DFT results

When CV2 (space group No. 164) is calculated with PBEsol+DMFT, the largest screened d-shell local moment in the paramagnetic phase is 0.068 μ_B, the largest instantaneous d-shell moment m_inst is 1.771 μ_B and the effective mass enhancement is 1.212.
When YCo2Si2 (space group I4/mmm) is calculated with PBEsol+DMFT, the largest screened d-shell local moment in the paramagnetic phase is 0.136 μ_B, the largest instantaneous d-shell moment m_inst is 1.374 μ_B and the effective mass enhancement is 1.247.
When TiTeSe2S2 (space group No. 2) is calculated with PBEsol+DMFT, the largest screened d-shell local moment in the paramagnetic phase is 0.083 μ_B, the largest instantaneous d-shell moment m_inst is 1.464 μ_B and the effective mass enhancement is 1.130.
We ran PBEsol+DMFT on MgV2F6 (space group C2/m) (remark: not the ground state) and found that its largest screened d-shell local moment in the paramagnetic phase is 2.986 μ_B and its largest instantaneous d-shell moment m_inst is 3.017 μ_B.
When PdFe2 (space group No. 65) is calculated with PBEsol+DMFT, the largest screened d-shell local moment in the paramagnetic phase is 2.427 μ_B and the largest instantaneous d-shell moment m_inst is 2.701 μ_B.
When CaTi2Au3 (space group P4/mmm) is calculated with PBEsol+DMFT, the largest screened d-shell local moment in the paramagnetic phase is 0.569 μ_B, the largest instantaneous d-shell moment m_inst is 1.743 μ_B and the effective mass enhancement is 1.432.
When AgMnInS3 (space group P1) (+2% biaxial strain in the (001) plane, other dimensions held) is calculated with PBEsol+DMFT, the largest screened d-shell local moment in the paramagnetic phase is 4.741 μ_B and the largest instantaneous d-shell moment m_inst is 4.769 μ_B.
We ran PBEsol+DMFT on InRu2Y3 (space group No. 123) ((110) in-plane biaxial strain of +1%) and found that its largest screened d-shell local moment in the paramagnetic phase is 0.073 μ_B, its largest instantaneous d-shell moment m_inst is 1.459 μ_B and its effective mass enhancement is 1.083.
We ran PBEsol+DMFT on ZnAuRuZr (space group No. 119) and found that its largest screened d-shell local moment in the paramagnetic phase is 0.063 μ_B, its largest instantaneous d-shell moment m_inst is 1.427 μ_B and its effective mass enhancement is 1.071.
When VSe (space group No. 194) ((0001) in-plane biaxial strain of -1.6%) is calculated with PBEsol+DMFT (remark: not the ground state), the largest screened d-shell local moment in the paramagnetic phase is 2.939 μ_B and the largest instantaneous d-shell moment m_inst is 3.094 μ_B.
When Ni2RhTa (space group No. 123) is calculated with PBEsol+DMFT, the largest screened d-shell local moment in the paramagnetic phase is 0.037 μ_B, the largest instantaneous d-shell moment m_inst is 1.212 μ_B and the effective mass enhancement is 1.117.
When CaCrMnP2 (space group I-4m2) (+3% biaxial strain in the (100) plane, other dimensions held) is calculated with PBEsol+DMFT, the largest screened d-shell local moment in the paramagnetic phase is 1.690 μ_B and the largest instantaneous d-shell moment m_inst is 2.453 μ_B.